Calculated properties

At the DFT (r2SCAN) level, MgN2Ti in R-3m, #166 shows a formation energy per atom of -1.58 eV/atom.
According to r2SCAN+U, Bi4Cu3O14V2 in P-1, #2 has a formation energy per atom of -1.59 eV/atom.